Calculated properties

r2SCAN gives AlGaO3 (C2/c, monoclinic) (in the ScGaO3 lattice) a harmonic average of the effective mass of holes over crystal directions of 2.737 m_0.